DFT results

We ran HSE06 on the CaPdIn2 (001) surface (space group Cmcm) (7.7 Å thick film) (remark: doubtful) and found that its electronic DOS in a window of about ±0.2 eV centered on the Fermi energy is 0.493 states/eV per atom. When CuPtF6 (space group R-3) is calculated with r²SCAN+rVV10, the total magnetic moment per atom is 0.12 μB per atom. We ran HSE06 on the chalcopyrite CuGaSe2 (110) surface (7.9 Å thick film) and found that its calculated smallest valence-to-conduction band gap at the same k-point is 2.192 eV. In the lab, bulk CuGaSe2 (chalcopyrite, I-42d) shows a band gap of 1.7 eV. When the (001) surface of SnHgS2 (space group P-1) (9.2 Å film) is calculated with HSEsol, the ionization energy is 6.37 eV. When a neutral Zn vacancy (next to 10 Zn) in YNiZn11 (space group P-1) (26-atom cell, from the pure elements) is calculated with HSE06 (remark: doubtful: it includes the strain energy of another functional's geometry), the formation energy is 0.72 eV. When neutral antisite Al on the Au sublattice (site 3 of 5) in Au14AgAl (space group P4/mmm) (32 atoms/cell) is calculated with vdW-DF2, the electronic DOS in a window of about ±0.4 eV centered on the Fermi energy is 0.297 states/eV per atom. When Mn2Co8AlIn5 (space group P2/m) is calculated with PBEsol, the electronic DOS in a window of about ±0.4 eV centered on the Fermi energy is 0.815 states/eV per atom, the spin polarization near the Fermi level is 10.15 %, the maximum site-projected spin moment is 3.213 Bohr magnetons and the E_mix (ref. MnCo4In3 and MnCo4Al3, both R-3m) is 25.34 meV per atom. We ran r2SCAN on a thin film exposing the (10-10) face of Au5Ag (approximately 9 Å in thickness, {11-20}-oriented in the parent hexagonal frame, nickel in place of the outermost gold) (remark: doubtful) and found that its vacuum work function is 4.33 eV.